Task: estimate the ωB97X-D3(BJ) result for the gas-phase reaction Mo(N(CH3)2)4 + SiH(NH2)3 → MoH(N(CH3)2)3 + Si(NH2)3(N(CH3)2) (second reactant: a molecular model of a hydride on nitride; surface modeled: silicon nitride).
Answer: Mo-H distance (new bond in the first product) 1.69 Å, Mo-H Mayer bond order (new bond in the first product) 0.92, Hirshfeld charge on the Mo in the first product 0.62 e, Si-N distance (new bond in the second product) 1.72 Å, Si-N Mayer bond order (new bond in the second product) 1.11 and Hirshfeld charge on the Si in the second product 0.47 e